Crystal & Symmetry & Functional & ΔE_f [eV per atom] \\
\hline
KMgS2O8 & P-1, no. 2 & r²SCAN & -1.83 \\
Sn2GaMg & P4/mmm, no. 123 & r²SCAN & 0.07 \\